Simulation summary

crystal & symmetry & case & theory & result \\
\hline
Nb6AgHg3 & Amm2 & - & DFT-r2SCAN & bulk modulus 133 GPa \\
SrFeN$_{2}$ & No. 64 & +0.75% (100) biaxial strain & mBEEF & density of states within about 0.4 eV of the Fermi level 0.600 states/eV per atom \\
Nb$_{3}$Ru$_{5}$Ni$_{4}$ & No. 47 & -3% (100) biaxial strain & MS-B86bl & computed band gap 0.00 eV \\
Ru$_{9}$O$_{10}$ & No. 2 & - & DFT-HSE06 & density of states within about 0.4 eV of the Fermi level 0.298 states/eV per atom \\